- BeCdGeS4 (I-4): r²SCAN+D3(BJ) (remark: doubtful) hole effective mass mh* harmonically averaged over directions 0.556 mₑ
- FrLiHgTeSe (C2221): PBEsol hole effective mass mh* harmonically averaged over directions 0.276 mₑ, shear modulus (VRH average) 11.32 GPa, Young's modulus (Voigt–Reuss–Hill average) 29.03 GPa, frequency of the highest optical mode at Γ in the computed cell 284.9 cm^-1, energy relative to the composition-weighted average of FrLiHgSe2 and FrLiHgTe2 in their I-4m2 forms 8.632 meV atom⁻¹, polycrystalline Poisson's ratio ν (Hill average) 0.282
- Rb2K3NaO2Te (Pmm2): PBEsol (remark: doubtful) hole effective mass mh* harmonically averaged over directions 1.971 mₑ
- SiTeS4 (P2/m): MVS hole effective mass mh* harmonically averaged over directions 0.349 mₑ
- Ti2Si3C5 (I-4m2): BEEF-vdW (remark: doubtful) hole effective mass mh* harmonically averaged over directions 0.705 mₑ
- AuAsS2 (P-1): OFR2 hole effective mass mh* harmonically averaged over directions 0.454 mₑ
- ordered Hf0.5Ti0.5SnC2 (P3m1): AM05 hole effective mass mh* harmonically averaged over directions 0.508 mₑ
- SnPtO4 (P2/m): MGGAC (remark: doubtful) hole effective mass mh* harmonically averaged over directions 4.811 mₑ
- K2SrSiO4 (I-42m): PBEsol (remark: doubtful) hole effective mass mh* harmonically averaged over directions 2.595 mₑ
- SrBaPCl (P3m1): PBEsol (remark: doubtful: two programs disagree under PBEsol) hole effective mass mh* harmonically averaged over directions 1.978 mₑ
- WTeCl4 (P-1): r²SCAN+D3(BJ) hole effective mass mh* harmonically averaged over directions 1.574 mₑ
- SrCaNBr (R-3m): PBEsol (remark: doubtful) hole effective mass mh* harmonically averaged over directions 2.260 mₑ
- CdBe2S2Se (Imm2): r²SCAN (remark: doubtful) hole effective mass mh* harmonically averaged over directions 0.777 mₑ
- Cd4Zn2SeS3Te2 (C2): PBEsol hole effective mass mh* harmonically averaged over directions 0.175 mₑ, shear modulus (VRH average) 18.92 GPa, Young's modulus (Voigt–Reuss–Hill average) 50.98 GPa, frequency of the highest optical mode at Γ in the computed cell 278.5 cm^-1, energy relative to the composition-weighted average of Cd2ZnS2Te and Cd2ZnSe2Te in their Imm2 forms 1.663 meV atom⁻¹, polycrystalline Poisson's ratio ν (Hill average) 0.347
- ordered NaAgBr1.5I0.5 (P4/mmm): SG4 hole effective mass mh* harmonically averaged over directions 0.429 mₑ, shear modulus (VRH average) 11.20 GPa, Young's modulus (Voigt–Reuss–Hill average) 30.02 GPa, frequency of the highest optical mode at Γ in the computed cell 203.2 cm^-1, polycrystalline Poisson's ratio ν (Hill average) 0.340, longitudinal sound speed in the polycrystalline material 3.008 km s⁻¹
- Cs2TaNbO6 (Imm2): PBEsol (remark: doubtful: it relaxed to a cell whose proportions differ from the given one's by over 8%) hole effective mass mh* harmonically averaged over directions 2.305 mₑ